Compound  System  Functional  Remark  Interatomic distance between bonded C and H atoms [Å]  Interatomic distance between bonded C and N atoms [Å]  Height z (z = 0 at the top heavy atom of the adsorbate-free surface) [Å]
amorphous SiO2 with 4.1 OH per nm²  C atom (in C5H9N2, which has no bond to the surface; bonded to 3 H and N; one of 2 alike) of reacted 1,3-dimethylimidazol-2-ylidene (turned into C5H9N2 (with H from the slab, with no bond to the surface)), coverage 0.69 per nm²  r2SCAN+rVV10  one small patch, and a learned potential made the glass; the surface is metastable, as it has a lower form; other products may be lower  1.09  1.46  -1.5